Computed values

RPBE on r2SCAN geometries predicts that vacancy-mediated Pd diffusion in N1 Ti1 (space group No. 225) (substitutional on the N site, paired with a N vacancy, chemical potentials limited by the elemental phases or spontaneous vacancy formation, competing compounds neglected) (remark: the same calculation in r2SCAN missed its lab check; diffusion in real samples may be far faster) has an activation energy for diffusion including vacancy formation in the titanium-rich limit of 3.13 eV and an activation energy for diffusion including vacancy formation in the nitrogen-rich limit of 4.90 eV.
rev-vdW-DF2//r2SCAN+rVV10 gives the reaction O-H* + SiH(NMe2)3 → O-Si(NMe2)3* + H2 (first ligand exchange) on α-cristobalite SiO2(101) with 4.9 single silanols per nm² (1.63 nm² cell) (remark: not checked against measurements) a precursor-state adsorption energy before reaction (negative = bound) of -0.89 eV, an E(separated products) − E(separated reactants) of -1.75 eV, a reaction energy excluding product desorption (separated reactants to adsorbed products) of -1.81 eV and a desorption energy E_des (gaseous product) of 0.06 eV.
r2SCAN+rVV10 gives polar orthorhombic (Pca21) Hf0.5Zr0.5O2 with Sn on 6.25% of the cation sites and uncompensated vacancies on 1.56% of the O sites (stress-free, one quasi-random Hf15Zr15Sn2O63 cell) (remark: not checked against measurements) a Hill bulk modulus, BH of 200 GPa and a G_VRH of 107 GPa.
HSE06 + one-dimensional multiphonon theory predicts that a H interstitial defect in monoclinic ZrO2 (space group No. 14) (N↑ − N↓ equivalent to 0 μB at q = +1 and 1 μB at q = 0) (remark: one charge is never the lowest (negative U); from an extrapolated curve; near or past the s-wave limit, so it only shows fast capture; such values missed their lab check badly, and real capture can be far faster) has a direct NMP electron capture cross section, 300 K, charge state +1 of 1.4e-13 cm², a direct NMP electron capture cross section, 150 K, charge state +1 of 1.9e-13 cm², a direct NMP electron capture cross section, 450 K, charge state +1 of 1.3e-13 cm², an electron trapping coefficient at 300 K via direct multiphonon emission, trap charge state +1 prior to capture of 9.4e-07 cm³/s and an Eσ for electron capture near 300 K, initial charge state q = +1 of -0.01 eV.
DFT (r2SCAN) predicts that Zr on Hf's site next to interstitial N in monoclinic HfO2 (space group P21/c) (charge -1, at a 3-fold site of O, C1 symmetry, atom: the defect's N, with 1 O, 2 Hf and 1 Zr as neighbours) has a largest eigenvalue of the on-site force-constant matrix (all other atoms held fixed) of 23.4 eV/Å², an on-site force constant along the intermediate principal axis (all other atoms fixed) of 20.0 eV/Å² and a smallest eigenvalue of the on-site force-constant matrix with all other atoms held fixed of 11.3 eV/Å².
DFT (r2SCAN) predicts that an O atom (bonded to 1 In and 1 Ga; to 1 In and 2 Ga without the defect; 2.62 Å from the defect) at an O vacancy (charge +2; the missing O was bonded to 2 In and 1 Ga; nearest metals In at 2.6 Å, In at 2.6 Å, Zn at 2.8 Å, In at 2.9 Å and Ga at 3.1 Å) in amorphous InGaZnO4 (cooled at 270 K/ps) (remark: such values missed their lab check; a learned potential made the glass) has a ¹⁷O QCC (C_Q) of 4.66 MHz and an asymmetry parameter of the nuclear quadrupole interaction of 0.68.
DFT (r2SCAN) predicts that an O-on-N substitution paired with a Be-on-Ga substitution in wurtzite GaN (charge 0, C3v symmetry, local vibrational mode: the 2nd highest of 4, 2-fold degenerate, in a phonon gap) (remark: its lab check passed, but had no case like this) has a harmonic wavenumber of 504 cm-1 and a harmonic frequency ω with the defect oxygen atom labeled as ¹⁸O instead of ¹⁶O of 485 cm-1.
DFT (r2SCAN) gives a Zn atom (neighbours O at 1.95, 1.96 and 2.00 Å; H at 1.58 Å; nearest metal Zn at 2.81 Å; 1.58 Å from the defect) at an O vacancy holding one H (charge -1; as H on metal; the missing O was bonded to 4 Zn; nearest metals Zn at 1.5 Å, Zn at 1.7 Å, In at 2.1 Å, Zn at 2.7 Å and Zn at 3.3 Å) in a-InGaZnO (In:Ga:Zn = 1:1:4) (remark: such values missed their lab check; a learned potential made the glass; it may ionize in a larger cell; metals trap two of the electrons, and in HSE06 such forms are almost never as stable as charge +1; the sign means little, as η is near 1) a ⁶⁷Zn NMR quadrupolar coupling parameter C_Q of 14.2 MHz and an asymmetry parameter of the nuclear quadrupole interaction of 0.98.
HSE06 on r2SCAN geometries gives an In atom (neighbours O at 2.06, 2.06, 2.12, 2.19 and 2.22 Å; nearest metal Zn at 3.00 Å; 2.7 Å from the defect) at interstitial H (charge +1; as a hydroxyl; nearest metals In at 2.6 Å, In at 2.7 Å, Zn at 2.9 Å, In at 3.2 Å and In at 3.3 Å) in a-InGaZnO (In:Ga:Zn = 4:2:3) (remark: such values missed their lab check, which had only other elements; a learned potential made the glass) a C_Q(¹¹⁵In) of 124 MHz and an asymmetry parameter of the nuclear quadrupole interaction of 0.43.
optB86b-vdW predicts that 5-layer MoS2 with AbA BcB CaC AbA BcB stacking (stacking notation starts at the bottom, capitals mark anions) (remark: not checked against measurements) has a mean electrostatic potential at the atomic positions in layer 2 referenced to that in layer 1 (bottom layer counted first) of -50.4 mV, a mean electrostatic potential at the atomic positions in layer 3 referenced to that in layer 2 (bottom layer counted first) of -59.5 mV, a mean electrostatic potential at the atomic positions in layer 4 referenced to that in layer 3 (bottom layer counted first) of -59.7 mV and a mean electrostatic potential at the atomic positions in layer 5 referenced to that in layer 4 (bottom layer counted first) of -66.8 mV.
DFT (LDA) predicts that rutile-phase TiO2 containing 2 Al in place of Ti and 1 vacant O site per 8 formula units (lowest arrangement found, (110) film strained 50% of the way to the lattice of IrO2, space group Cm, the ideal rutile cell's axes a ≤ b, single domain at 0 K and fixed strain) (remark: the same calculation in r2SCAN+rVV10 missed its lab check; undoped rutile TiO2 comes out much too soft) has a lowest principal static dielectric constant of 33.0, a second-largest principal static dielectric constant of 33.4 and a static dielectric constant κ along the highest-permittivity principal axis of 97.7.
DD-PBE0 on HSE06 geometries gives C on N's site next to C on Si's site in beta-Si3N4 (space group P63/m) (charge 0, spin 1/2, on the N site with 3 Si at a mean 1.73 Å, about Cs symmetry, nucleus: N with 1 C at 1.53 Å and 2 Si at 1.77 Å, 2.51 Å from the atom with the most spin, mean of 2 alike) (remark: the sign means little, as η is near 1) a quadrupolar coupling constant CQ for nitrogen-14 of -4.04 MHz.
hybrid DFT (HSE06) predicts that the polar Pca2₁ phase of ZrO2 with 6.25 cat.% Al and 6.25 cat.% Ta (zero stress, one Zr28Al2Ta2O64 special quasirandom structure (SQS)) (remark: not checked against measurements) has a ⟨ε∞⟩ of 4.63.
DD-r2SCAN gives an In vacancy defect in bixbyite In2O3 (space group No. 206) (6-coordinate In site, mean In–O bond length 2.19 Å, spin-only moments 2 μB (charge +1) and 1 μB (charge 0)) (remark: the same atoms are lower as another defect) a configuration coordinate displacement ΔQ for the +1/0 transition of 3.02 amu^½ Å and a max. atomic displacement, +1/0 of 0.17 angstrom.
BEEF-vdW on rescaled rev-vdW-DF2 geometries predicts that Ni-terminated δ-Ni2Si(100) with As substituted for one Si atom 3.1 Å below the surface (indexed with b < a < c) (remark: the same calculation in rev-vdW-DF2 missed its lab check on pure metals; run without spin, though it may be magnetic) has a seg. energy (ref. like site at depth 3.5 Å, negative favors this site) of -0.04 eV.
r2SCAN+rVV10 predicts that AlCl3 on the Si(100)-(2×1):Br surface, one Br on every dimer atom (0.85 intact molecules per nm²) (remark: not checked against measurements) has an E_ads (vs. ½ Al2Cl6) of 0.19 eV.
r2SCAN+rVV10//rev-vdW-DF2 predicts that the reaction Al(Me-amd)Cl* → AlCl* + Me-amd* on Al/Rh-terminated RhAl(110) (Me-amd: N,N'-dimethylacetamidinate) (remark: this method puts whole depositions too far uphill) has a ΔEr (each adsorbed species calculated separately) of 0.19 eV.
ωB97X-D3(BJ) predicts that the first-order saddle point on the gas-phase reaction path from Al(CH3)3 + SiF(OH)(OSiH3)2 to Al(OSiF(OSiH3)2)(CH3)2 + CH4 (singlet path; second reactant: a molecular model of a silanol beside a fluoride; surface modeled: silica) has an unsigned imaginary frequency νi of 1078 cm-1, a bond length d_Al–H of the additional bond between the two reacting species of 1.83 angstrom, a Mayer bond order of the extra aluminum–hydrogen bond connecting the two reactant fragments of 0.14 and an overall charge on the first reactant's atoms by Hirshfeld (stockholder) partitioning of -0.01 e.
B2GP-PLYP-D3(BJ)//ωB97X-D3(BJ) gives gas-phase SH⁺ formation via e⁻ + Ta(SH)3 → Ta(SH)2 + SH⁺ + 2e⁻ (remark: not checked against measurements; a ground state's spin is unsure; spin-contaminated; the neutral has a lower form) a 0 K thermochemical threshold energy of 14.30 eV.
hybrid DFT (HSE06) predicts that H interstitial near the amorphous Al2O3/amorphous InGa3Zn2O8 interface (d = 2.4 Å from interface 2 into a-Al2O3, bonding: 1 O (q = +1), 2 Al (q = -1)) (remark: one site in one model; one charge is only metastable; this method missed its lab check) has a (+1/-1) charge transition level above the a-Al2O3 VBM of 3.74 eV and a trap depth below the conduction band of amorphous Al2O3, +1/-1 transition of 1.70 eV.
r2SCAN+rVV10 on r2SCAN geometries predicts that an extra Cu atom in amorphous GeSe (charge +1, mean over cells) (remark: not checked against measurements; a learned potential made the glass) has a barrier for 10 Å migration out of its deepest site of 0.75 eV.
rev-vdW-DF2 predicts that the CHCHCHCCCO/Ru(10-11) adsorption system has a shortest interfacial C–Ru bond, adsorbate C to surface Ru of 2.06 angstrom, a shortest interfacial O–Ru bond, adsorbate O to surface Ru of 2.29 angstrom, a C–H bond length in the adsorbate of 1.14 angstrom, a max. C-C bond length (adsorbate) of 1.46 angstrom and a C–O bond length in the adsorbate of 1.26 angstrom.
rev-vdW-DF2 gives the CH2C(O)N/Cu(111) adsorption system (remark: this method missed its lab check) an energy of formation from CH4(g), NH3(g), H2O(g) and H2(g) of 4.21 eV.
DFT (r2SCAN) gives C on O's site in HfZrO4 (space group Cmmm) (on the 4g site with 1 Hf + 2 Zr neighbours at a mean 2.10 Å) (remark: the spin is unsure) a number of unpaired electrons in the +4 charge state of 0.0, a number of unpaired electrons in the +3 charge state of 1, a number of unpaired electrons in the -1 charge state of 1, a number of unpaired electrons in the -2 charge state of 0.0, a C site-projected magnetic moment inside the PAW augmentation sphere, defect charge +3 of 0.36 Bohr magnetons and a C site-projected magnetic moment inside the PAW augmentation sphere, defect charge -1 of 0.33 Bohr magnetons.
PBEsol on HSE06 geometries gives the model's 11 Ga atoms bonded to five O in the amorphous InGaZnO4 in a stack of amorphous SiO2/amorphous InGaZnO4 heterostructure (remark: atoms' shifts narrowly missed their lab check; one small model of the interface) an average initial-state Ga 2p core-level shift relative to the mean binding energy inside the amorphous InGaZnO4 of 0.01 eV, a lowest value of the initial-state Ga 2p core-level shift (CLS) with the mean line inside the a-InGaZnO4 layer taken as zero of -0.20 eV and a max initial-state ΔEB(Ga 2p) relative to the average EB inside the amorphous InGaZnO4 of 0.35 eV.
DFT (r2SCAN) predicts that a Zn atom (bonded to 4 O; 3.74 Å from the defect) at interstitial H (charge +1; as a hydroxyl; nearest metals In at 2.5 Å, In at 2.6 Å, Zn at 2.7 Å, In at 2.8 Å and Zn at 2.8 Å) in a-InGaZnO (In:Ga:Zn = 1:1:2) (remark: such values missed their lab check; a learned potential made the glass; the sign means little, as η is near 1) has a ⁶⁷Zn NMR quadrupolar coupling parameter C_Q of 18.5 MHz and an asymmetry parameter of the nuclear quadrupole interaction of 0.91.
r2SCAN ΔSCF on HSE06 geometries predicts that a Ga atom (bonded to 1 H at 1.76 Å and 4 N at 1.99 to 2.03 Å; bonded to the added H; 1.6 Å into the GaN from the interface at the N face (000-1) of GaN) at interstitial H (charge -1; 2.2 Å into the GaN from the interface at the N face (000-1) of GaN) in a stack of Al2O3/GaN(0001) interface (remark: atoms' shifts narrowly missed their lab check; one small model of the interface; the glass has partly ordered) has a Ga 2p core-level shift relative to the mean binding energy inside defect-free GaN of -0.48 eV.
binary-encounter-Bethe (BEB) theory on Hartree-Fock orbitals with an ωB97M-V threshold gives gaseous HfF (name: hafnium monofluoride) (remark: not checked against measurements; its ionization threshold is unsure; Hartree-Fock's electronic state may differ from DFT's) an electron-impact ionisation rate coefficient for Maxwellian electrons at kT = 2 eV of 1.3e-15 m³/s, an electron-impact ionisation rate coefficient for Maxwellian electrons at kT = 3 eV of 5.9e-15 m³/s, an electron-impact ionisation rate coefficient for Maxwellian electrons at kT = 5 eV of 2.2e-14 m³/s and an electron-impact ionisation rate coefficient for Maxwellian electrons at kT = 10 eV of 7.2e-14 m³/s.
r2SCAN-D4//ωB97X-D3(BJ) predicts that the prereactive complex in the gas-phase abstraction reaction of WOCl4 with SiH3 forming WOCl3 and SiH3Cl (doublet state) (remark: not checked against measurements; strong spin-orbit coupling is left out) has a ΔH_298 with respect to the isolated reactants of -9.7 kJ/mol.
DFT (r2SCAN) predicts that diffusion of the Si self-interstitial along the coincidence interface of B20 CoSi(001) with Ru(0001) (5:15 lattice match, 11.6° rotation, strains of 2.5% and -1.4% in Ru) (remark: this method missed its lab check; an idealized interface; the host has moments that may be an artifact; not relaxed in its magnetic state; the interface was relaxed in a higher electronic state) has an energy barrier to migration along [100] of 1.89 eV and an energy barrier to migration along [010] of 1.89 eV.
r2SCAN ΔSCF on r2SCAN+rVV10 geometries gives a Br atom (bonded to 3 W of the surface) of reacted HBr (split into Br (on W) and H (on W)) on bare W(110) (coverage 0.88 per nm²) (remark: its lab check passed, but had no case like this; other products may be lower) a Br 3d5/2 core-level binding energy relative to EF (calibrated against one experimental peak) of 69.86 eV.
RPBE + transition-state theory with a kT/h prefactor gives a silicon dangling bond back-bonded to three silicon atoms near the interface of Al2O3 with Si(001) (0.9 Å into the Si from interface 1, the upper (001) face of Si against Al2O3, total charge 0, reaction: Si-H → bare Si + H in a nearby bond) (remark: one path at one site in one model; the same calculation in HSE06 missed its lab check) a common logarithm of the forward rate coefficient in s⁻¹, with zero-point correction, at 125 °C of -8.1 and a common logarithm of the forward rate coefficient in s⁻¹, with zero-point correction, at 400 °C of 0.7.